First-principles data

Formula & Case & Theory & Average Bader charge of Ba [e] & Average Bader charge of Hf [e] & Average Bader charge of O [e] \\
\hline
polar o-HfO2 with 3.12% of the cations replaced by Ba and 1.56% of the O sites left vacant as compensation & in-plane lattice fixed to the polar phase's (111) plane at +1% biaxial strain, most stable orientation of this phase, one Hf31BaO63 special quasirandom structure & r2SCAN+rVV10 & 1.53 & 2.73 & -1.37 \\